Calculated properties

compound, space group, case, theory, remark, result
GaAs, -, "vacancy on the gallium sublattice next to oxygen at the arsenic position (V_Ga–O_As), charge 0, spin 1, about Cs symmetry, nucleus: As with 3 Ga at 2.44 to 2.46 Å, with the most spin, mean of 2 alike", DD-PBE0 on HSE06 geometries, -, arsenic-75 quadrupolar coupling constant CQ 50.8 MHz; spin density integrated over the atom's Voronoi cell 0.351 electrons
gas-phase dissociative electron attachment e⁻ + Cu(dmap) → Cu + dmap⁻, -, dmap: 1-dimethylamino-2-propoxo, ωB97M-V//ωB97X-D3(BJ), not checked against measurements, reaction threshold energy from thermochemistry at 0 K 1.32 eV
CoSi2, "Fm-3m, No. 225", silver hopping between interstitial positions, RPBE on r²SCAN geometries, not checked against measurements; a lower path may be missing, "Em (3D) 2.59 eV; highest saddle-point energy along the Ag diffusion path relative to bulk Ag 4.89 eV; diffusion barrier between interstitial sites, excluding paths that rest on a host atom's site 3.18 eV"
electron-impact ion-pair formation from gas-phase SbF2Cl giving SbF2⁺ and Cl⁻, -, -, B2GP-PLYP-D3(BJ)//ωB97X-D3(BJ), not checked against measurements, reaction threshold energy from thermochemistry at 0 K 8.68 eV
"wz-Al0.75Sc0.25N with Hf and compensating vacancies on 6.25% and 2.08% of the cation lattice sites, respectively", -, "(0001) film, in-plane biaxial strain -1%, a single quasi-random Al32Sc12Hf3N48 configuration", DFT-LDA, not checked against measurements, c-axis longitudinal speed of sound under open-circuit conditions 8.22 km/s
HfO2, "Pca21, No. 29", "oxygen self-interstitial next to silicon at the hafnium position (O_i–Si_Hf), lowest formation energy configuration for each q", r²SCAN, not checked against measurements, "Ω_rel at q = 0 4.6 Å^3; formation energy sensitivity to equibiaxial tensile strain in the (001) plane for the defect with charge 0, ∂E_form/∂ε -218 meV/%; strain derivative of the defect formation energy under uniaxial tension along [100], charge state 0 -55 meV/%"
the gas-phase reaction Fe(CO)4(py) → Fe(CO)4 + pyridine, -, py: pyridine, a collision-limit estimate on PBE0-D3(BJ), not checked against measurements; a ground state's spin is unsure, log10 of the upper limit to the high-pressure-limit rate constant (s⁻¹) at 200 °C 8.1; log10 of the upper limit to the high-pressure-limit rate constant (s⁻¹) at 300 °C 10.1; log10 of the upper limit to the high-pressure-limit rate constant (s⁻¹) at 400 °C 11.6
Pd at the Cu(111)/Ru(0001) coincidence interface, -, "areal solute density 1/0.72 nm⁻², commensurate 13:12 surface cells, θ = 16.1°, ε(Ru) = -2.7%, -2.7%", r²SCAN, "not checked against measurements; an idealized interface, with no sites tried inside the Ru; the conductor would break within itself first", energy of segregation to the free ruthenium fracture surface from substitutional solution in bulk copper (negative when exothermic) 0.68 eV
Be-doped rock-salt MgO (4 Be replacing Mg in 16 formula units), -, "single SQS, (001) film under -1% biaxial strain, space group P1", r²SCAN+rVV10, not checked against measurements, strain energy relative to the unstrained cell 3.2 meV per formula unit; ½(σ11 + σ22) in the film plane (positive when tensile) -2.9 GPa
In2Bi, P63/mmc, r2SCAN structure, LAK, "without dispersion, so weakly bound layers or chains may lie too far apart", Fermi velocity averaged over the Fermi surface 11.0 ×10⁵ m/s
clean (0001) surface of ruthenium, -, "Cl atom (in Cl4W; bonded to W, and to Ru of the surface; one of 3 alike) of the adsorbed product of the step WCl5 → WCl4* + Cl*, adsorbate coverage of 0.99 per nm²", r²SCAN on r²SCAN+rVV10 geometries, the product may have lower forms, "net Bader charge of the chlorine atom in the ground state -0.51 e; Bader charge on core-ionised Cl, counting the hole's positive charge -0.02 e; adsorbate's uptake of Bader electrons in response to core ionisation (overstates the charge transfer) 0.75; initial-state ΔBE(Cl 2p3/2) range across like atoms (max − min) 0.36 eV"
electron-impact dissociative attachment of MoOFCl gas forming MoOF and Cl⁻, -, -, ωB97M-V//ωB97X-D3(BJ), not checked against measurements, reaction threshold energy from thermochemistry at 0 K 0.78 eV
the reactant complex of the gas-phase reaction WCl5 + cyclo[CH2SiH2CH2SiH2] → W(CH2SiH2CH2SiH2Cl)Cl4, -, doublet; second reactant: a molecular model of a carbosilane ring of two Si; surface modeled: a low-k organosilicate, r²SCAN-D4//ωB97X-D3(BJ), not checked against measurements; strong spin-orbit coupling is left out, enthalpy at 298 K with respect to the infinitely separated reactants -32.5 kJ mol⁻¹
the reaction SiClF* → SiCl* + F* on Si/Ti-terminated Ti5Si3(0001), -, -, harmonic transition-state theory on optB88-vdW//rev-vdW-DF2, "the same calculation in rev-vdW-DF2 missed its lab check on barriers; the program warned about an electronic state; the barrier may be too low, as DFT didn't follow the whole path", "log10(k1/s⁻¹), forward step, T = 200 °C 9.4; log10(k1/s⁻¹), forward step, T = 300 °C 10.0; log10(k1/s⁻¹), forward step, T = 400 °C 10.5; log₁₀(k_−1/s⁻¹), reverse step, per site with θ = 1 for each reacting adsorbate, T = 300 °C 4.0"
Ga-site-doped GaAs (F-43m) with 8.1×10²⁰ Si atoms per cm³ (3.7% of that sublattice), -, "neutral dopants on a regular lattice, r2SCAN cell of the dopant-free crystal, SOC off", LAK on r²SCAN geometries, not checked against measurements, calculated undoped band-gap energy Eg0 1.412 eV
β-Si3N4(0001) with 6.0 × 10¹⁴ cm⁻² OH and 6.0 × 10¹⁴ cm⁻² NH, -, "reaction O-[C4H12NSi]* + MoO2Cl2 → O-MoOCl2(O[C4H12NSi])* at a full inhibitor layer of bis(dimethylamino)dimethylsilane (bound by SiMe2(NMe2)2 + H* → SiC4H12N* + C2H7N; 2.0 per nm²), less one molecule per cell,, in-plane cell area 1.50 nm², pressure of the gas 10 Pa", transition-state theory on optB88-vdW//r²SCAN+rVV10, not checked against measurements; the slab has a lower form; with estimated vibrations, log10 of the rate constant from the adsorbed state in s⁻¹ at 400 °C -4.6